Simulation summary

Task: estimate the rev-vdW-DF2 result for the band of the O-H stretch of hydrogen-bonded OH bonded to Si (the highest in wavenumber of 3 such; one mode per cell) at the reacting site after the step O-H* + SiMe3(NEt2) → O-SiMe2(NEt2)* + CH4 on amorphous SiO2 surface carrying 4.1 × 10¹⁴ OH/cm² (1.5 nm² surface cell) (remark: such values missed their lab check in r2SCAN+rVV10; one small patch, and a learned potential made the glass; the product may have lower forms).
Answer: vibrational frequency in the harmonic approximation 3301 cm⁻¹

Task: estimate the r2SCAN+rVV10 result for a wurtzite-phase Al0.67Sc0.33N(0001) layer between two molybdenum (110) contacts held at the same potential (8 cation planes thick, ordered alloy with zigzag chains of the rarer cation, bcc Mo strained to fit the film, single domain, with Ti in place of the metal of the electrode's first plane at its top interface, polarized away from the top interface, planes counted from the interface that the polarization points away from) (remark: not checked against measurements).
Answer: average Bader charge of the cations in cation plane 7 2.22 e and average Bader charge of the cations in cation plane 8 2.02 e

Task: estimate the DFT (PBEsol) result for Au at the Σ7 (321)/[-111] symmetric tilt GB in bcc Mo (solute concentration at the boundary of 1 atom/0.93 nm²) (remark: only its sign in r2SCAN was checked against measurements).
Answer: effect of solute on work of separation, per solute atom, Rice-Wang (positive = cohesion-enhancing, negative = embrittling), ground-state solute site on either fracture surface -1.11 eV

Task: estimate the PBEsol on HSE06 geometries result for a Li_Ga-H_i pair in wurtzite gallium nitride [P6_3mc] (charge state +1, S = 1, approximately Cs symmetry).
Answer: combined contribution of all gallium atoms to the net spin magnetisation 0.01 electrons, combined contribution of all hydrogen atoms to the net spin magnetisation 0.00 electrons, combined contribution of all lithium atoms to the net spin magnetisation 0.04 electrons and combined contribution of all nitrogen atoms to the net spin magnetisation 1.95 electrons

Task: estimate the RPBE ΔSCF on r2SCAN+rVV10 geometries result for a C atom (bonded to 2 H, N and C) of intact adsorbed HNEtMe on bare (100) face of TiN (adsorbate coverage of 0.86 per nm²) (remark: not checked against measurements; the hole is probably overscreened in this small cell).
Answer: core-level C 1s binding-energy shift (relative to C bonded to 2 H, N and C in gaseous HNEtMe, after adding the adsorbate-free surface's work function) -1.46 eV

Task: estimate the DD-r2SCAN result for O on P's site next to Zn on Ga's site in zinc-blende GaP [F-43m] (in its lowest form at each charge) (remark: the pair may not be bound; not checked against measurements).
Answer: relaxation volume in charge state -2 with the Fermi level at the valence band maximum -14.1 Å^3, relaxation volume ΔV_rel of the -2 charge state, Fermi energy at the conduction band edge -8.4 Å^3, lower bound over defect orientations of the formation energy change per unit tensile biaxial strain in the (001) plane, charge -2, Fermi level at VBM 38 meV/%, (dE_f/dε_∥)_max over orientations, (001) biaxial strain, tension positive, q = -2, EF = E_VBM 180 meV/%, strain sensitivity of the defect formation energy under [110] uniaxial tensile stress, signed minimum over orientations (q = -2, Fermi level at VBM) -50 meV/% and max. dE_f/dε over orientations (uniaxial stress ∥ [110], tensile ε > 0, q = -2, EF = E_VBM) 90 meV/%

Q: What does LAK on r2SCAN geometries give for a Ga atom (bonded to 4 O; 3.22 Å from the defect) at an O vacancy holding two H (charge 0; as two H on metals; the missing O was bonded to 3 Ga; nearest metals Ga at 1.8 Å, Ga at 2.1 Å, Ga at 2.2 Å, Zn at 3.4 Å and Ga at 3.5 Å) in amorphous ternary oxide containing gallium and zinc in a mole ratio of 2 to 1 (remark: such values missed their lab check; a learned potential made the glass)?
A: The C_Q (e²qQ/h) of ⁷¹Ga is -12.3 MHz.

Task: estimate the optB88-vdW on rev-vdW-DF2 geometries result for an ordered monolayer of the thiol C11H22S (R-SH → RS* + ½ H2, R = undec-10-enyl) on bare Ni(111) surface (packing density 3.85 molecules/nm², 1 per supercell) (remark: not checked against measurements).
Answer: grafting energy per molecule from the vapour onto the ungrafted surface (favourable when negative) -2.78 eV